Simulation summary

When a neutral titanium-on-aluminum antisite (Ti(Al)) (site 1 of 3) in ZrGa2-type TiAl₂ (supercell of 36 atoms) is calculated with LAK, the density of states within about 0.4 eV of the Fermi level is 0.512 states/eV per atom.
We ran DFT-PBEsol on rhombohedral ordered Ba₀.₅Sr₀.₅ZrO₃ (R3m) (remark: doubtful) and found that its hole mass (harmonic mean over directions) is 1.288 m_e.
When neutral hydrogen in an interstitial position (Hᵢ) in epsilon-Fe2N-type ditungsten carbide (supercell of 27 atoms, under tungsten-rich conditions) is calculated with SCAN (remark: doubtful: it includes the strain energy of another functional's geometry), the defect formation energy is 0.56 eV.
When CuPt-ordered Al₀.₅Ga₀.₅As is calculated with DFT-PBEsol, the volume is 22.8 Å³/atom.
We ran DFT-PBE on cubic manganese disulfide(0 0 1) surface (Pa-3) (t_film = 11.0 Å) and found that its mean distance to the nearest neighbour is 2.250 Å, its distance between the film's outermost nuclei is 9.994 Å and its shortest distance between two atoms is 2.230 Å.
When trigonal ordered CdSe₀.₅Te₀.₅(11-20) surface (P3m1) (t_film = 4.5 Å) is calculated with DFT (LDA), the surface energy is 0.30 J/m2.
We ran HSE06@PBE on NaLiTaNbO6 (R3) and found that its theoretical widest gap near the Fermi level is 5.124 eV and its theoretical gap between filled and empty levels is 5.124 eV.
When a palladium dopant on a ruthenium site (Pd(Ru)) in tetragonal RuNiAgAl₂ (I4mm) (1/5 substitution) is calculated with PET-OMAD-S (machine-learned potential), the substitution energy is -1.24 eV.
When monoclinic ordered Al₀.₇₅In₀.₂₅P₀.₅Sb₀.₅(0 1 0) surface (Cm) (t_film = 6.3 Å) is calculated with DFT-PBEsol (remark: doubtful: it includes the strain energy of another functional's geometry), the surface energy is 0.74 J/m2.
We ran PET-MAD-S 1.6+D3(BJ) (machine-learned potential) on trigonal ordered In₀.₅Ga₀.₅P(11-20) surface (P3m1) (t_film = 10.0 Å) and found that its surface energy is 0.79 J/m2.
When a neutral vacancy on the tellurium sublattice (V(Te)) (next to 3 Ge) in rhombohedral GeSc₂Se₂Te₂ (R3m) (pure-element reservoirs, 28-atom supercell) is calculated with DFT (LDA) (remark: doubtful: it includes the strain energy of another functional's geometry), the defect formation energy is 2.31 eV.
When orthorhombic ordered Al₀.₅Ga₀.₅Sb₀.₂₅As₀.₇₅ (Cmm2) is calculated with GFN1-xTB (tight binding), the volume is 23.9 Å³/atom.
We ran DFT-PBEsol on inverse Heusler Mn₂RuSi(1 1 0) surface (t_film = 4.0 Å) and found that its density of states within about 0.2 eV of the Fermi level is 1.159 states/eV per atom, its spin polarisation near the Fermi level is -21.64 % and its largest spin moment on one atom is 3.335 μB.
When the (11-20) surface of NaAgClBr (R3m) (6.2 Å film) is calculated with PET-OMat-S (machine-learned potential), the surface energy is 0.19 J/m2.
When the (10-10) surface of MgNi2O3 (P-3m1) (10.3 Å film) is calculated with PW91, the net moment is 0.48 μB/atom.
When orthorhombic ordered Si₀.₅Ge₀.₅O₂(1 0 0) surface (Cmmm) (t_film = 6.1 Å) is calculated with DFT-PBEsol (remark: doubtful: it includes the strain energy of another functional's geometry), the surface energy is 1.05 J/m2.
When rhombohedral ordered In₀.₅Ga₀.₅As₀.₅Sb₀.₅ (R3m) is calculated with DFT (LDA), the volume is 27.8 Å³/atom.
When a 2D slab of monoclinic Sb₂SSeTe (P2₁/m) (N = 2 layers) is calculated with PBE+D3(BJ), the electron affinity is 4.57 eV.
When monoclinic ordered Mg₀.₂₅Zn₀.₃₇₅Cd₀.₃₇₅O (Pm) is calculated with mBJ, the hole mass (harmonic mean over directions) is 1.156 m_e.
We ran DFT-PBE on rock-salt hafnium carbide (Fm-3m) and found that its bulk modulus is 240 GPa. Experimentally, it has a bulk modulus of 241 GPa (298 K).
When a neutral silicon interstitial (Siᵢ) in triclinic Ge₁₁Si₃ (P1) (supercell of 42 atoms, under silicon-rich conditions) is calculated with DFT-r2SCAN (remark: doubtful: it includes the strain energy of another functional's geometry), the defect formation energy is 4.61 eV.
When monoclinic ordered Ga₁.₅Al₀.₅S₃ (Cm) is calculated with DFT-PBE, the lattice constant a is 15.59 Å, the lattice constant b is 3.672 Å, the lattice constant c is 7.093 Å, the density is 3.597 g/cm³, the mean distance to the nearest neighbour is 2.340 Å and the β of the conventional cell is 103.0 °.
When a gallium dopant on a silicon site (Ga(Si)) (site 5 of 5) in tetragonal ordered Sn₀.₀₆₂₅Ge₀.₀₆₂₅Si₀.₈₇₅ (P-42m) (1/28 substitution) is calculated with DFT-PBEsol, the substitution energy is 0.53 eV.
We ran DFT-PBEsol on Ge2SnN4 (R3m) and found that its elastic constant C44 is 114.1 GPa, its highest zone-centre vibration of the computed cell is 841.5 cm⁻¹, its Poisson's ratio (Hill average) is 0.247, its Vickers hardness (empirical estimate) is 18.89 GPa, its longitudinal speed of sound in a polycrystal is 7.368 km/s and its transverse speed of sound in a polycrystal is 4.271 km/s.